Calculations on Hf2S3Se (space group Cm) with r²SCAN+D3(BJ) yield an average distance from the Hf site to its 4 nearest neighbors of 2.442 Å.
Calculations on HfTaSi3C5 (space group Cm) with r2SCAN yield an average distance from the Hf site to its 4 nearest neighbors of 2.156 Å.